{"compound": "K2TaNbO6", "space_group": "P4mm", "method": "r2SCAN + spin-orbit coupling", "r2SCAN-calculated gap including spin-orbit effects [eV]": 2.25, "experimental value": "KTa0.5Nb0.5O3 (alloy): band gap = 3.6 eV"}
{"compound": "barium tin bromide Ba2SnBr", "space_group": "C2/m, No. 12", "method": "r2SCAN+rVV10", "average QTAIM atomic volume of Ba [Å³]": 31.8, "average QTAIM atomic volume of Sn [Å³]": 54.4, "average QTAIM atomic volume of Br [Å³]": 39.9}
{"compound": "hafnium copper germanide HfCuGe2", "space_group": "P4/nmm, No. 129", "method": "r2SCAN", "intensity reflection coefficient at 450 nm [%]": 48, "intensity reflection coefficient at 550 nm [%]": 56, "intensity reflection coefficient at 633 nm [%]": 53, "intensity reflection coefficient at 650 nm [%]": 53}
{"compound": "C10H4I2O3", "space_group": "P-1, No. 2", "method": "r2SCAN+rVV10", "pressure coefficient of the band gap dE_g/dP [meV/GPa]": -206, "calculated band gap volume deformation potential [eV]": 2.72, "calculated slope of the minimum direct gap vs. ln(V/V0) [eV]": 2.59, "bulk modulus −V(∂P/∂V) [GPa]": 13.2}
{"compound": "C18H12F4N2S2", "space_group": "P2_1/c, No. 14", "method": "r2SCAN+rVV10", "size of the S NMR quadrupolar coupling CQ [MHz]": 26.4, "highest ν_NQR(S) [MHz]": 13.7}
{"compound": "sodium barium neptunium chloride NaBaNpCl6", "space_group": "P-31c, No. 163", "method": "r2SCAN+rVV10", "net magnetic moment μ [μ_B/atom]": 0.00}
{"compound": "barium gallium aluminum silicide Ba3GaAlSi2", "space_group": "Imm2, No. 44", "method": "r2SCAN", "number of 5p electrons per barium atom in filled states": 6.0, "mean energy of the filled barium 5p states measured from the Fermi level [eV]": -13.92, "number of 4s electrons per gallium atom in filled states": 1.2, "mean energy of the filled gallium 4s states measured from the Fermi level [eV]": -6.54, "number of 4p electrons per gallium atom in filled states": 2.7, "mean energy of the filled gallium 4p states measured from the Fermi level [eV]": -2.48}
{"compound": "C9H11ClCu2O10", "space_group": "Cmcm, No. 63", "method": "r2SCAN+rVV10", "number of 3d electrons per copper atom in filled states": 9.2, "Cu 3d-band center vs. VBM (occupied states) [eV]": -1.96, "number of 1s electrons per hydrogen atom in filled states": 0.4, "H 1s-band center vs. VBM (occupied states) [eV]": -7.03, "number of 2p electrons per carbon atom in filled states": 2.5, "C 2p-band center vs. VBM (occupied states) [eV]": -5.08}
{"compound": "magnesium rhodium phosphide MgRh6P4", "space_group": "P-6m2, No. 187", "method": "r2SCAN", "Mg-site Vzz [×10²¹ V/m²]": -0.01}
{"compound": "AgGa intermetallic", "space_group": "P-6m2, No. 187", "method": "r2SCAN", "perceptual lightness L*": 92, "color coordinate a*": 0.00, "b*": 3, "CIELAB chroma C*": 3}
{"compound": "La3Pd2Cu3 intermetallic", "space_group": "Cmcm, No. 63", "method": "r2SCAN", "C_abs/V of a small sphere in water (400–700 nm) [μm²/μm³]": 21, "C_abs/V of a small sphere in water (700–1350 nm) [μm²/μm³]": 5.6}
{"compound": "AgAuZn4", "space_group": "C2/m", "method": "r2SCAN", "Ag 4d PDOS at EF (states/eV/Ag atom)": 0.026, "Au 5d PDOS at EF (states/eV/Au atom)": 0.045, "Zn 3d PDOS at EF (states/eV/Zn atom)": 0.005}